Relaxed structures from a DFT study of S on C's site at the Si core of the basal 90° Shockley partial in SiC (P63mc)

They can include metastable forms and reference structures, such as a clean host or a free molecule. Learned potentials proposed many of the starting structures, and made any amorphous part.

The defect in the dipole's cell (C447SSi448), relaxed in r2SCAN:
896
Lattice="19.5304 -20.1947 -1.4829 17.7455 20.1947 1.5496 0 0 12.3107" pbc="T T T"
C 7.014 -2.981 -0.083
Si 5.338 -2.252 -0.098
C 19.111 -17.967 -0.009
Si 20.904 -17.342 -0.019
C 15.695 -15.423 0.011
C 20.988 -15.449 0.001
Si 17.463 -14.801 0.01
Si 22.776 -14.823 0.002
C 17.502 -12.907 0.023
C 22.816 -12.918 0.024
Si 15.737 -12.279 0.026
Si 21.04 -12.283 0.025
Si 26.382 -12.308 0.043
C 10.431 -10.421 0.029
C 15.737 -10.397 0.038
C 21.051 -10.389 0.038
C 26.393 -10.391 0.045
Si 13.963 -9.784 0.039
Si 19.27 -9.759 0.041
Si 24.611 -9.738 0.043
C 8.65 -7.956 0.006
Si 10.424 -7.363 0.038
C 31.815 -5.31 0.041
Si 6.941 -4.855 -0.031
Si 28.174 -4.544 0.044
C 33.746 -2.805 0.02
C 28.17 -2.583 0.034
Si 31.971 -2.132 0.02
C 13.941 -7.903 0.052
C 19.248 -7.863 0.054
C 24.613 -7.825 0.052
C 29.97 -7.816 0.053
Si 15.696 -7.262 0.058
Si 21.019 -7.227 0.055
Si 26.392 -7.159 0.053
C 10.413 -5.512 0.061
C 15.642 -5.377 0.077
C 20.964 -5.338 0.067
C 26.382 -5.247 0.059
Si 12.14 -4.824 0.081
Si 17.391 -4.73 0.076
Si 22.734 -4.685 0.066
C 12.082 -2.937 0.125
C 17.272 -2.837 0.092
C 22.611 -2.797 0.077
Si 15.479 -2.225 0.109
Si 20.789 -2.186 0.081
Si 26.204 -2.048 0.074
C 15.246 -0.337 0.135
C 20.552 -0.304 0.088
C 25.781 -0.221 0.123
Si 18.761 0.316 0.096
Si 24.023 0.359 0.093
Si 10.321 -2.412 0.153
Si 13.424 0.271 0.188
C 9.896 -0.577 0.449
C 8.309 -0.56 1.101
Si 7.893 -2.394 1.442
C 2.938 -0.315 1.427
Si 4.762 0.295 1.373
C 4.941 2.186 1.437
Si 6.777 2.769 1.441
Si 18.247 -17.33 1.533
C 23.66 -15.468 1.537
C 18.334 -15.439 1.545
Si 20.111 -14.81 1.544
Si 7.773 -7.355 1.539
C 7.782 -5.498 1.522
C 4.442 -2.875 1.453
Si 2.72 -2.208 1.461
C 34.898 -0.287 1.541
C 29.664 -0.182 1.501
Si 36.691 0.338 1.532
Si 31.423 0.386 1.532
C 6.82 4.679 1.495
Si 15.785 10.416 1.516
Si 21.109 10.396 1.549
Si 10.418 10.453 1.539
C 15.803 12.314 1.532
C 21.106 12.283 1.535
Si 17.593 12.943 1.528
Si 22.882 12.886 1.536
Si 12.232 12.995 1.528
C 17.649 14.828 1.515
C 22.913 14.763 1.514
Si 14.096 15.505 1.514
Si 19.443 15.459 1.507
C 19.562 17.352 1.48
Si 17.818 18.004 1.488
Si 14.833 -14.78 1.553
C 14.86 -12.894 1.564
C 20.154 -12.911 1.561
C 25.488 -12.941 1.576
Si 13.092 -12.279 1.565
Si 18.383 -12.282 1.564
Si 23.709 -12.289 1.567
C 13.09 -10.409 1.575
C 18.389 -10.393 1.577
C 23.723 -10.385 1.579
Si 11.316 -9.814 1.571
Si 16.613 -9.767 1.58
Si 21.938 -9.75 1.58
Si 27.273 -9.733 1.585
C 11.303 -7.949 1.578
C 16.587 -7.876 1.594
C 21.926 -7.848 1.592
C 27.292 -7.81 1.591
Si 13.055 -7.304 1.592
Si 18.35 -7.243 1.596
Si 23.702 -7.2 1.593
Si 29.066 -7.145 1.585
C 13.018 -5.428 1.615
C 18.292 -5.356 1.611
C 23.662 -5.307 1.602
C 29.091 -5.222 1.584
Si 9.545 -4.922 1.601
Si 14.752 -4.757 1.62
Si 20.052 -4.712 1.609
Si 25.441 -4.629 1.601
Si 30.919 -4.636 1.574
C 14.648 -2.862 1.648
C 19.926 -2.821 1.62
C 31.008 -2.751 1.564
C 25.34 -2.742 1.613
Si 18.122 -2.206 1.63
Si 34.675 -2.174 1.554
Si 23.48 -2.146 1.616
Si 29.208 -2.015 1.558
C 17.906 -0.319 1.639
C 23.179 -0.277 1.63
Si 21.402 0.333 1.625
C 10.507 2.084 1.645
C 15.934 2.197 1.632
C 21.241 2.229 1.61
C 31.596 2.277 1.551
C 26.428 2.382 1.599
Si 12.299 2.761 1.639
Si 17.701 2.827 1.617
Si 22.99 2.867 1.604
Si 33.361 2.882 1.551
Si 28.166 3.003 1.561
C 12.233 4.672 1.597
C 17.613 4.723 1.594
C 22.92 4.758 1.588
C 28.181 4.864 1.567
Si 8.621 5.288 1.558
Si 14.016 5.321 1.589
Si 19.385 5.357 1.588
Si 24.673 5.416 1.583
Si 29.949 5.441 1.566
C 8.634 7.222 1.552
C 13.989 7.238 1.573
C 19.341 7.257 1.573
C 24.645 7.294 1.575
C 29.957 7.316 1.575
Si 12.198 7.867 1.565
Si 17.569 7.874 1.565
Si 22.879 7.886 1.571
Si 28.182 7.911 1.574
C 12.203 9.783 1.552
C 17.556 9.772 1.552
C 22.865 9.762 1.558
Si 26.404 10.372 1.567
C 9.558 -3.09 1.663
Si 12.867 -2.267 1.673
Si 16.101 0.299 1.662
Si 26.642 0.512 1.679
C 12.572 -0.381 1.754
Si 10.703 0.18 1.888
Si 7.492 0.205 2.749
C 5.623 -0.359 2.883
Si 6.941 -4.855 3.046
C 7.014 -2.981 2.994
Si 5.338 -2.252 2.979
Si 2.079 0.325 2.977
Si 28.799 0.533 3.026
C 7.685 2.106 2.97
C 2.247 2.216 2.997
Si 4.057 2.829 2.985
Si 5.928 5.336 3.036
Si 14.911 12.98 3.05
Si 22.079 15.425 3.044
Si 16.784 15.481 3.048
C 16.905 17.368 3.033
C 19.111 -17.967 3.068
Si 20.904 -17.342 3.059
C 15.695 -15.423 3.089
C 20.988 -15.449 3.078
Si 17.463 -14.801 3.087
Si 22.776 -14.823 3.08
C 17.502 -12.907 3.101
C 22.816 -12.918 3.102
Si 15.737 -12.279 3.104
Si 21.04 -12.283 3.102
Si 26.381 -12.307 3.121
C 10.431 -10.421 3.107
C 15.737 -10.397 3.116
C 21.052 -10.389 3.116
C 26.394 -10.39 3.124
Si 13.963 -9.784 3.116
Si 19.27 -9.759 3.119
Si 24.611 -9.738 3.121
C 8.65 -7.956 3.083
C 13.941 -7.903 3.13
C 19.249 -7.863 3.132
C 24.613 -7.825 3.13
C 29.965 -7.815 3.128
Si 10.424 -7.363 3.116
Si 15.696 -7.262 3.136
Si 21.02 -7.227 3.133
Si 26.392 -7.159 3.131
C 10.413 -5.512 3.138
C 20.964 -5.338 3.145
C 31.812 -5.303 3.117
C 26.382 -5.247 3.137
Si 22.735 -4.685 3.144
Si 28.174 -4.544 3.122
C 33.747 -2.809 3.1
C 28.171 -2.583 3.111
Si 31.971 -2.133 3.098
C 32.265 -0.259 3.074
Si 34.045 0.353 3.08
C 34.215 2.242 3.087
C 23.857 2.257 3.144
C 29.011 2.398 3.092
Si 9.539 2.688 3.136
Si 20.358 2.843 3.147
Si 25.575 2.948 3.137
Si 30.764 2.935 3.092
C 9.524 4.627 3.115
C 14.935 4.697 3.13
C 20.275 4.736 3.129
C 25.546 4.823 3.123
C 30.817 4.815 3.103
Si 11.31 5.29 3.123
Si 16.713 5.337 3.127
Si 22.039 5.372 3.125
Si 27.305 5.453 3.109
C 11.306 7.222 3.106
C 16.672 7.247 3.11
C 21.999 7.264 3.112
C 27.296 7.321 3.112
Si 9.518 7.869 3.09
Si 14.894 7.856 3.095
Si 20.233 7.875 3.106
Si 25.525 7.902 3.112
C 9.521 9.792 3.072
C 14.879 9.771 3.064
C 20.227 9.763 3.09
C 25.515 9.768 3.106
Si 13.093 10.442 3.075
Si 18.484 10.409 3.066
Si 23.748 10.381 3.096
C 13.127 12.342 3.076
C 18.467 12.302 3.071
C 23.743 12.256 3.08
Si 20.251 12.925 3.069
C 20.295 14.81 3.051
C 14.979 14.854 3.056
C 15.642 -5.377 3.155
Si 12.14 -4.824 3.158
Si 17.391 -4.73 3.154
C 12.082 -2.937 3.203
C 17.272 -2.837 3.169
C 22.611 -2.797 3.154
Si 10.321 -2.413 3.23
Si 15.479 -2.225 3.187
Si 20.789 -2.186 3.158
Si 26.204 -2.048 3.152
C 15.246 -0.336 3.212
C 20.552 -0.304 3.165
C 25.781 -0.221 3.2
Si 18.761 0.314 3.172
Si 24.022 0.36 3.171
C 13.24 2.166 3.189
C 18.599 2.211 3.156
Si 15.017 2.799 3.165
Si 13.423 0.269 3.265
C 9.895 -0.578 3.526
C 8.31 -0.56 4.178
Si 15.916 10.505 4.396
C 4.443 -2.874 4.531
Si 7.892 -2.394 4.52
Si 2.721 -2.207 4.539
C 2.939 -0.315 4.505
Si 4.763 0.295 4.451
C 4.942 2.186 4.515
Si 6.776 2.768 4.519
Si 18.247 -17.33 4.611
C 23.66 -15.468 4.615
C 18.334 -15.439 4.623
Si 14.833 -14.78 4.63
Si 20.111 -14.81 4.621
C 14.86 -12.894 4.641
C 20.154 -12.911 4.638
Si 13.092 -12.279 4.643
Si 18.383 -12.282 4.642
Si 23.708 -12.289 4.645
Si 11.316 -9.814 4.648
Si 7.773 -7.355 4.616
C 7.782 -5.498 4.6
C 31.008 -2.751 4.643
Si 34.675 -2.174 4.633
Si 29.208 -2.015 4.636
C 34.898 -0.288 4.618
C 29.664 -0.182 4.578
Si 36.691 0.338 4.61
Si 31.423 0.386 4.61
C 31.596 2.277 4.628
Si 33.361 2.882 4.628
Si 28.166 3.003 4.638
C 6.82 4.679 4.573
C 28.181 4.864 4.644
Si 8.621 5.288 4.636
Si 14.002 5.279 4.647
Si 29.949 5.441 4.644
C 8.634 7.223 4.63
C 13.976 7.205 4.628
C 19.341 7.256 4.65
Si 12.18 7.851 4.644
Si 17.574 7.861 4.633
Si 22.878 7.886 4.649
C 12.174 9.78 4.61
C 17.583 9.768 4.619
C 22.862 9.763 4.638
Si 21.105 10.397 4.631
Si 26.403 10.372 4.644
Si 10.378 10.455 4.602
C 15.814 12.338 4.595
C 21.104 12.283 4.613
Si 22.882 12.886 4.614
Si 12.22 13.013 4.593
Si 17.615 12.963 4.605
C 17.653 14.837 4.592
C 22.912 14.763 4.592
Si 14.098 15.501 4.594
Si 19.448 15.464 4.585
C 19.563 17.354 4.558
Si 17.818 18.004 4.566
C 18.018 19.895 4.55
C 25.488 -12.941 4.654
C 13.09 -10.409 4.652
C 18.389 -10.393 4.655
C 23.723 -10.385 4.657
Si 16.613 -9.767 4.657
Si 21.938 -9.75 4.658
Si 27.272 -9.733 4.667
C 11.303 -7.949 4.656
C 16.587 -7.876 4.672
C 21.926 -7.848 4.669
C 27.292 -7.81 4.67
Si 13.055 -7.304 4.67
Si 18.35 -7.243 4.674
Si 23.702 -7.2 4.671
Si 29.065 -7.145 4.668
C 13.018 -5.428 4.693
C 18.292 -5.356 4.689
C 23.662 -5.307 4.68
C 29.092 -5.223 4.663
Si 9.545 -4.922 4.678
Si 14.752 -4.757 4.698
Si 20.052 -4.712 4.687
Si 25.441 -4.629 4.679
Si 30.917 -4.636 4.657
C 9.558 -3.091 4.741
C 14.648 -2.862 4.725
C 19.926 -2.821 4.698
C 25.34 -2.742 4.691
Si 18.122 -2.205 4.707
Si 23.48 -2.146 4.693
C 17.906 -0.318 4.717
C 23.179 -0.277 4.707
Si 16.101 0.298 4.74
Si 21.402 0.333 4.703
C 10.504 2.08 4.723
C 15.932 2.199 4.711
C 21.24 2.229 4.688
C 26.428 2.382 4.676
Si 12.294 2.751 4.716
Si 17.704 2.818 4.692
Si 22.99 2.867 4.682
C 12.224 4.66 4.673
C 17.618 4.714 4.667
C 22.919 4.758 4.666
Si 19.39 5.354 4.665
Si 24.672 5.417 4.661
C 24.644 7.295 4.652
C 29.957 7.317 4.652
Si 28.182 7.911 4.652
Si 12.867 -2.267 4.75
C 12.572 -0.381 4.832
Si 26.642 0.512 4.756
Si 10.701 0.177 4.966
Si 7.492 0.205 5.827
C 5.623 -0.359 5.96
C 7.685 2.105 6.047
C 19.112 -17.967 6.146
Si 20.904 -17.342 6.137
Si 6.941 -4.855 6.124
C 7.014 -2.981 6.072
Si 5.338 -2.252 6.057
Si 2.079 0.325 6.055
Si 28.799 0.533 6.104
C 2.247 2.216 6.075
Si 4.057 2.829 6.063
Si 5.928 5.336 6.114
Si 20.251 12.926 6.149
C 14.979 14.833 6.137
C 20.295 14.811 6.129
Si 22.08 15.425 6.123
Si 16.785 15.478 6.13
C 16.903 17.366 6.111
C 15.695 -15.423 6.167
C 20.988 -15.449 6.156
Si 17.463 -14.801 6.165
Si 22.776 -14.823 6.158
C 17.503 -12.907 6.178
C 22.816 -12.918 6.18
Si 15.737 -12.279 6.182
Si 21.04 -12.283 6.18
Si 26.381 -12.307 6.2
C 10.431 -10.421 6.184
C 15.737 -10.397 6.194
C 21.052 -10.389 6.194
C 26.394 -10.39 6.205
Si 13.963 -9.784 6.194
Si 19.27 -9.759 6.196
Si 24.611 -9.738 6.2
C 8.65 -7.956 6.161
C 13.941 -7.903 6.207
C 19.249 -7.863 6.21
C 24.613 -7.825 6.208
C 29.965 -7.815 6.211
Si 10.424 -7.363 6.194
Si 15.696 -7.262 6.213
Si 21.02 -7.227 6.211
Si 26.392 -7.159 6.21
C 10.413 -5.512 6.216
C 15.642 -5.377 6.232
C 20.964 -5.338 6.222
C 31.813 -5.303 6.199
C 26.382 -5.247 6.215
Si 12.14 -4.825 6.236
Si 17.391 -4.73 6.231
Si 22.735 -4.685 6.222
Si 28.174 -4.544 6.202
C 17.272 -2.837 6.247
C 22.611 -2.797 6.232
C 33.747 -2.809 6.175
C 28.171 -2.583 6.189
Si 20.789 -2.186 6.236
Si 31.971 -2.133 6.176
Si 26.204 -2.048 6.229
C 20.552 -0.304 6.243
C 32.265 -0.259 6.152
Si 24.022 0.359 6.249
Si 34.045 0.353 6.158
C 18.599 2.211 6.236
C 34.215 2.242 6.165
C 23.857 2.257 6.222
C 29.011 2.398 6.17
Si 9.538 2.686 6.215
Si 15.016 2.799 6.248
Si 20.358 2.842 6.226
Si 25.575 2.948 6.215
Si 30.764 2.935 6.17
C 9.524 4.626 6.194
C 14.931 4.715 6.216
C 20.274 4.736 6.208
C 25.546 4.823 6.201
C 30.817 4.816 6.18
Si 11.31 5.283 6.206
Si 16.74 5.302 6.209
Si 22.039 5.373 6.203
Si 27.305 5.453 6.187
C 11.304 7.217 6.185
C 16.698 7.218 6.191
C 21.996 7.265 6.19
C 27.296 7.321 6.19
Si 14.887 7.524 6.191
Si 9.515 7.869 6.17
Si 20.23 7.878 6.188
Si 25.525 7.902 6.19
S 14.878 9.74 6.17
C 9.527 9.796 6.16
C 20.211 9.767 6.173
C 25.515 9.768 6.183
Si 18.462 10.422 6.169
Si 23.748 10.381 6.174
Si 12.826 10.522 6.165
C 18.461 12.309 6.152
C 23.742 12.256 6.157
C 13.104 12.356 6.153
Si 14.92 12.954 6.15
C 12.082 -2.937 6.281
Si 10.321 -2.414 6.308
Si 15.479 -2.226 6.264
C 15.246 -0.337 6.29
C 25.781 -0.221 6.278
Si 13.423 0.268 6.343
Si 18.761 0.314 6.251
C 13.24 2.167 6.268
C 9.895 -0.578 6.604
C 8.309 -0.56 7.256
Si 4.762 0.295 7.529
C 4.442 -2.875 7.609
Si 7.892 -2.394 7.598
Si 2.72 -2.208 7.618
C 2.938 -0.315 7.583
C 4.941 2.186 7.593
Si 6.776 2.768 7.597
C 19.563 17.354 7.636
Si 17.818 18.004 7.645
C 18.018 19.895 7.628
Si 18.247 -17.33 7.688
C 23.66 -15.468 7.692
C 18.334 -15.439 7.701
Si 14.833 -14.78 7.708
Si 20.111 -14.81 7.699
C 14.86 -12.894 7.719
C 20.154 -12.911 7.716
C 25.488 -12.941 7.732
Si 13.092 -12.279 7.721
Si 18.383 -12.282 7.719
Si 23.709 -12.289 7.723
C 13.09 -10.409 7.73
C 18.389 -10.393 7.733
C 23.723 -10.385 7.735
Si 11.316 -9.814 7.726
Si 16.613 -9.767 7.735
Si 21.938 -9.75 7.736
Si 27.273 -9.733 7.75
C 11.303 -7.949 7.733
C 16.587 -7.876 7.749
C 21.926 -7.848 7.747
C 27.292 -7.81 7.749
Si 7.773 -7.355 7.694
Si 13.055 -7.304 7.748
Si 23.702 -7.2 7.749
C 7.782 -5.498 7.677
C 29.091 -5.222 7.741
Si 30.919 -4.635 7.739
C 31.008 -2.751 7.722
Si 34.675 -2.174 7.711
Si 29.208 -2.015 7.714
C 34.898 -0.288 7.696
C 29.664 -0.182 7.656
Si 36.691 0.338 7.688
Si 31.423 0.386 7.687
C 31.596 2.277 7.706
Si 33.361 2.882 7.706
Si 28.166 3.003 7.716
C 6.82 4.679 7.651
C 22.919 4.758 7.744
C 28.181 4.864 7.722
Si 8.621 5.288 7.715
Si 19.39 5.354 7.747
Si 24.672 5.417 7.739
Si 29.949 5.441 7.721
C 8.634 7.223 7.709
C 19.342 7.255 7.73
C 24.644 7.295 7.73
C 29.957 7.317 7.73
Si 12.18 7.852 7.723
Si 17.574 7.861 7.743
Si 22.878 7.886 7.727
Si 28.182 7.911 7.73
C 12.175 9.78 7.725
C 17.583 9.768 7.725
C 22.862 9.763 7.714
Si 21.105 10.396 7.71
Si 26.403 10.372 7.722
Si 10.378 10.456 7.717
C 15.813 12.336 7.709
C 21.104 12.283 7.692
Si 22.882 12.886 7.692
Si 12.22 13.014 7.709
Si 17.614 12.962 7.693
C 17.653 14.836 7.673
C 22.912 14.763 7.67
Si 14.098 15.501 7.676
Si 19.447 15.463 7.664
Si 18.35 -7.243 7.751
Si 29.066 -7.145 7.752
C 13.018 -5.428 7.771
C 18.292 -5.356 7.766
C 23.662 -5.307 7.758
Si 9.545 -4.922 7.756
Si 14.752 -4.757 7.776
Si 20.052 -4.712 7.764
Si 25.441 -4.629 7.758
C 9.558 -3.091 7.819
C 14.648 -2.862 7.803
C 19.926 -2.821 7.776
C 25.34 -2.742 7.768
Si 12.867 -2.267 7.828
Si 18.122 -2.205 7.786
Si 23.48 -2.146 7.771
C 17.906 -0.318 7.795
C 23.179 -0.277 7.785
Si 16.101 0.298 7.818
Si 21.402 0.333 7.781
Si 26.642 0.512 7.834
C 10.503 2.08 7.801
C 15.932 2.199 7.79
C 21.24 2.229 7.766
C 26.428 2.382 7.754
Si 12.294 2.751 7.797
Si 17.704 2.819 7.777
Si 22.99 2.867 7.759
C 12.225 4.66 7.756
C 17.618 4.714 7.757
Si 14.003 5.279 7.775
C 13.975 7.204 7.754
C 12.572 -0.381 7.91
Si 15.915 10.504 7.938
Si 10.701 0.177 8.044
Si 7.492 0.205 8.905
C 5.623 -0.359 9.038
Si 5.338 -2.252 9.135
Si 2.079 0.325 9.132
C 7.685 2.106 9.125
Si 4.057 2.829 9.141
C 19.112 -17.966 9.224
Si 20.904 -17.342 9.214
C 15.695 -15.423 9.244
C 20.988 -15.448 9.234
Si 17.463 -14.801 9.243
Si 22.776 -14.823 9.235
C 8.65 -7.956 9.239
Si 6.941 -4.855 9.202
C 7.014 -2.981 9.15
C 32.265 -0.257 9.23
Si 34.045 0.354 9.235
Si 28.799 0.533 9.181
C 2.247 2.216 9.153
C 34.215 2.243 9.242
C 29.011 2.398 9.247
Si 30.764 2.935 9.247
Si 5.928 5.336 9.192
C 9.521 9.792 9.248
C 13.127 12.342 9.231
C 18.467 12.302 9.232
C 23.743 12.256 9.235
Si 20.25 12.925 9.229
Si 14.911 12.98 9.25
C 20.295 14.81 9.207
C 14.979 14.854 9.218
Si 22.079 15.425 9.201
Si 16.784 15.481 9.212
C 16.905 17.368 9.189
C 17.502 -12.907 9.256
C 22.816 -12.918 9.257
Si 15.737 -12.279 9.259
Si 21.04 -12.283 9.258
Si 26.382 -12.308 9.278
C 10.431 -10.421 9.262
C 15.737 -10.397 9.271
C 21.051 -10.389 9.271
C 26.393 -10.391 9.284
Si 13.963 -9.784 9.272
Si 19.27 -9.759 9.274
Si 24.611 -9.738 9.278
C 13.941 -7.903 9.285
C 19.248 -7.863 9.287
C 24.613 -7.825 9.286
C 29.97 -7.816 9.286
Si 10.424 -7.363 9.271
Si 15.696 -7.262 9.291
Si 21.019 -7.227 9.288
Si 26.392 -7.159 9.289
C 10.413 -5.512 9.294
C 15.642 -5.377 9.31
C 20.964 -5.338 9.3
C 31.815 -5.31 9.275
C 26.382 -5.247 9.293
Si 12.14 -4.825 9.314
Si 17.391 -4.73 9.309
Si 22.734 -4.685 9.299
Si 28.174 -4.544 9.28
C 17.272 -2.837 9.325
C 22.611 -2.797 9.31
C 33.746 -2.805 9.254
C 28.17 -2.583 9.267
Si 15.479 -2.225 9.342
Si 20.789 -2.186 9.314
Si 31.971 -2.132 9.255
Si 26.204 -2.048 9.307
C 20.552 -0.304 9.321
Si 18.761 0.314 9.33
Si 24.022 0.36 9.326
C 13.24 2.166 9.347
C 18.599 2.211 9.316
C 23.857 2.257 9.299
Si 9.539 2.688 9.293
Si 15.017 2.799 9.33
Si 20.358 2.843 9.304
Si 25.575 2.948 9.292
C 9.524 4.627 9.272
C 14.935 4.698 9.301
C 20.275 4.736 9.287
C 25.546 4.823 9.278
C 30.817 4.816 9.258
Si 11.31 5.29 9.288
Si 16.713 5.337 9.291
Si 22.039 5.372 9.282
Si 27.305 5.453 9.264
C 11.306 7.222 9.264
C 16.672 7.246 9.271
C 21.999 7.264 9.268
C 27.297 7.321 9.267
Si 9.518 7.869 9.251
Si 14.894 7.856 9.28
Si 20.234 7.875 9.269
Si 25.525 7.902 9.267
C 14.88 9.771 9.277
C 20.226 9.763 9.255
C 25.515 9.768 9.26
Si 13.093 10.442 9.256
Si 18.483 10.408 9.272
Si 23.748 10.381 9.252
C 12.083 -2.937 9.358
Si 10.321 -2.413 9.386
C 15.246 -0.336 9.368
C 25.781 -0.221 9.356
Si 13.423 0.269 9.422
C 9.895 -0.577 9.683
C 8.31 -0.56 10.334
Si 4.762 0.295 10.607
C 4.442 -2.875 10.686
Si 7.892 -2.394 10.675
Si 2.72 -2.209 10.695
C 2.938 -0.316 10.66
C 29.664 -0.182 10.734
C 4.941 2.186 10.67
Si 6.776 2.769 10.674
C 6.82 4.679 10.729
C 17.649 14.828 10.749
C 22.913 14.763 10.748
Si 19.443 15.459 10.742
C 19.562 17.352 10.714
Si 17.818 18.004 10.723
C 18.019 19.895 10.706
Si 18.247 -17.33 10.766
C 23.659 -15.468 10.77
C 18.334 -15.439 10.778
Si 14.833 -14.78 10.786
Si 20.111 -14.81 10.777
C 14.86 -12.894 10.796
C 20.154 -12.911 10.794
C 25.488 -12.942 10.809
Si 13.092 -12.279 10.798
Si 18.382 -12.282 10.797
Si 23.708 -12.289 10.801
C 13.09 -10.409 10.807
C 18.389 -10.393 10.81
C 23.722 -10.385 10.813
Si 11.316 -9.814 10.803
Si 16.612 -9.767 10.813
Si 21.937 -9.75 10.813
Si 27.282 -9.734 10.823
C 11.303 -7.949 10.811
C 16.587 -7.876 10.827
C 21.925 -7.848 10.825
C 27.294 -7.81 10.825
Si 7.774 -7.355 10.772
Si 13.055 -7.304 10.825
Si 18.35 -7.243 10.829
Si 23.702 -7.199 10.826
Si 29.07 -7.148 10.824
C 7.782 -5.498 10.755
C 13.018 -5.428 10.848
C 18.292 -5.356 10.844
C 23.661 -5.307 10.835
C 29.092 -5.223 10.818
Si 9.546 -4.922 10.834
Si 20.052 -4.712 10.842
Si 25.44 -4.629 10.835
Si 30.92 -4.639 10.812
C 31.008 -2.752 10.798
C 25.34 -2.742 10.846
Si 34.676 -2.173 10.788
Si 23.48 -2.146 10.849
Si 29.209 -2.016 10.791
C 34.898 -0.286 10.774
Si 36.691 0.339 10.765
Si 31.423 0.387 10.765
C 21.241 2.229 10.844
C 31.596 2.278 10.784
C 26.429 2.382 10.832
Si 22.99 2.867 10.837
Si 33.361 2.882 10.784
Si 28.166 3.003 10.793
C 12.233 4.672 10.832
C 17.613 4.723 10.83
C 22.92 4.758 10.822
C 28.181 4.864 10.8
Si 8.621 5.288 10.794
Si 14.016 5.321 10.832
Si 19.385 5.357 10.823
Si 24.673 5.416 10.817
Si 29.949 5.441 10.799
C 8.634 7.222 10.788
C 13.989 7.238 10.807
C 19.341 7.256 10.807
C 24.645 7.294 10.808
C 29.957 7.316 10.808
Si 12.198 7.867 10.801
Si 17.569 7.874 10.81
Si 22.879 7.886 10.806
Si 28.182 7.911 10.807
C 12.203 9.783 10.783
C 17.556 9.772 10.791
C 22.865 9.762 10.794
Si 15.785 10.416 10.819
Si 21.109 10.396 10.792
Si 26.404 10.372 10.799
Si 10.418 10.453 10.78
C 15.803 12.314 10.772
C 21.106 12.283 10.77
Si 17.593 12.943 10.77
Si 22.882 12.886 10.77
Si 12.232 12.995 10.774
Si 14.096 15.505 10.755
Si 14.752 -4.757 10.853
C 9.558 -3.09 10.897
C 14.648 -2.862 10.88
C 19.926 -2.821 10.853
Si 12.867 -2.267 10.906
Si 18.122 -2.206 10.863
C 17.906 -0.319 10.873
C 23.179 -0.277 10.863
Si 16.101 0.299 10.897
Si 21.402 0.333 10.858
Si 26.642 0.512 10.912
C 10.507 2.084 10.878
C 15.934 2.197 10.869
Si 12.299 2.761 10.874
Si 17.701 2.827 10.853
C 12.572 -0.381 10.988
Si 10.703 0.18 11.122
Si 7.493 0.206 11.982
C 5.623 -0.359 12.116
Si 2.079 0.325 12.21
C 7.686 2.106 12.203
C 2.247 2.216 12.23
Si 4.057 2.829 12.218
C 32.265 -0.257 12.307
Si 34.045 0.354 12.313
Si 28.799 0.533 12.259
C 34.215 2.243 12.32
C 29.011 2.398 12.325
Si 30.764 2.935 12.325
C 9.526 4.628 12.349
C 30.817 4.816 12.336
Si 5.927 5.336 12.269
Si 27.305 5.452 12.342
C 11.309 7.224 12.34
C 16.67 7.251 12.346
C 21.998 7.265 12.345
C 27.297 7.32 12.345
Si 9.524 7.872 12.326
Si 14.886 7.865 12.343
Si 20.231 7.878 12.343
Si 25.526 7.901 12.345
C 9.534 9.794 12.315
C 14.875 9.768 12.326
C 20.215 9.766 12.328
C 25.517 9.767 12.338
Si 13.097 10.428 12.321
Si 18.456 10.407 12.324
Si 23.751 10.38 12.329
C 13.127 12.334 12.308
C 18.463 12.301 12.307
C 23.744 12.256 12.313
Si 20.245 12.923 12.304
Si 14.916 12.962 12.305
C 14.979 14.847 12.292
C 20.294 14.808 12.284
Si 22.078 15.424 12.278
Si 16.782 15.477 12.285
C 16.904 17.367 12.266
C 13.241 2.169 12.423
C 18.599 2.213 12.391
C 23.858 2.257 12.377
Si 9.541 2.689 12.37
Si 15.016 2.808 12.403
Si 20.358 2.844 12.381
Si 25.575 2.947 12.37
C 14.933 4.708 12.371
C 20.274 4.736 12.364
C 25.547 4.822 12.356
Si 11.314 5.295 12.361
Si 16.711 5.345 12.364
Si 22.038 5.373 12.359
C 18.019 19.895 13.783
